DFT results

Task: estimate the r²SCAN result for lanthanum zinc gallium nitride (La₄ZnGaN) [No. 63].
Answer: plasmonic figure of merit −ε′/ε″ at 633 nm 0.00, solar-weighted absorptance of an optically thick sample 45 %, T_vis of a 10 nm film 26 %, hyperbolic window width 0.00 eV and average imaginary part of the interband relative permittivity (800–2500 nm) 31

Q: What does r²SCAN give for intermetallic MgCoGa [No. 47]?
A: The plasmonic figure of merit −ε′/ε″ at 633 nm is 0.19, the solar-weighted absorptance of an optically thick sample is 43 %, the T_vis of a 10 nm film is 28 %, the hyperbolic window width is 0.00 eV and the average imaginary part of the interband relative permittivity (800–2500 nm) is 36.

Q: What does r²SCAN give for yttrium indium oxide (Y₄In₂O) [No. 139]?
A: The plasmonic figure of merit −ε′/ε″ at 633 nm is 0.15, the solar-weighted absorptance of an optically thick sample is 48 %, the T_vis of a 10 nm film is 39 %, the hyperbolic window width is 0.00 eV and the average imaginary part of the interband relative permittivity (800–2500 nm) is 31.

Q: What does r²SCAN give for Sr2Pd2Sn [Fdd2]?
A: The plasmonic figure of merit −ε′/ε″ at 633 nm is 0.43, the solar-weighted absorptance of an optically thick sample is 43 %, the T_vis of a 10 nm film is 36 %, the hyperbolic window width is 0.00 eV and the average imaginary part of the interband relative permittivity (800–2500 nm) is 38.

Q: What does r²SCAN give for calcium palladium oxide (CaPd₃O₄) [No. 223]?
A: The plasmonic figure of merit −ε′/ε″ at 633 nm is 0.06, the solar-weighted absorptance of an optically thick sample is 61 %, the T_vis of a 10 nm film is 47 % and the average imaginary part of the interband relative permittivity (800–2500 nm) is 11.

Task: estimate the r²SCAN result for intermetallic Sc₃Ir₄In [No. 166].
Answer: plasmonic figure of merit −ε′/ε″ at 633 nm 0.33, solar-weighted absorptance of an optically thick sample 40 %, T_vis of a 10 nm film 35 %, hyperbolic window width 0.00 eV and average imaginary part of the interband relative permittivity (800–2500 nm) 67

Task: estimate the r2SCAN+rVV10 result for GaSbTe₂ [No. 166].
Answer: plasmonic figure of merit −ε′/ε″ at 633 nm 1.1, solar-weighted absorptance of an optically thick sample 23 %, T_vis of a 10 nm film 13 %, hyperbolic window width 0.00 eV and average imaginary part of the interband relative permittivity (800–2500 nm) 102

Q: What does r²SCAN give for barium zinc germanide (BaZnGe) [No. 187]?
A: The plasmonic figure of merit −ε′/ε″ at 633 nm is 0.15, the solar-weighted absorptance of an optically thick sample is 55 %, the T_vis of a 10 nm film is 45 %, the hyperbolic window width is 0.00 eV and the average imaginary part of the interband relative permittivity (800–2500 nm) is 15.

Q: What does r2SCAN+rVV10 give for As₂Te [No. 164]?
A: The plasmonic figure of merit −ε′/ε″ at 633 nm is 0.11, the solar-weighted absorptance of an optically thick sample is 31 %, the T_vis of a 10 nm film is 7 %, the hyperbolic window width is 0.00 eV and the average imaginary part of the interband relative permittivity (800–2500 nm) is 54.

Q: What does r2SCAN+rVV10 give for SnGe2Te3 [Immm]?
A: The plasmonic figure of merit −ε′/ε″ at 633 nm is 0.82, the solar-weighted absorptance of an optically thick sample is 25 %, the T_vis of a 10 nm film is 9 %, the hyperbolic window width is 0.00 eV and the average imaginary part of the interband relative permittivity (800–2500 nm) is 73.

Task: estimate the r2SCAN+rVV10 result for TiSeS [P21/m].
Answer: plasmonic figure of merit −ε′/ε″ at 633 nm 0.13, solar-weighted absorptance of an optically thick sample 58 %, T_vis of a 10 nm film 48 %, hyperbolic window width 0.00 eV and average imaginary part of the interband relative permittivity (800–2500 nm) 13

Q: What does r²SCAN give for rhodium indium carbide (Rh₃InC) [No. 221]?
A: The plasmonic figure of merit −ε′/ε″ at 633 nm is 0.07, the solar-weighted absorptance of an optically thick sample is 44 %, the T_vis of a 10 nm film is 23 % and the average imaginary part of the interband relative permittivity (800–2500 nm) is 37.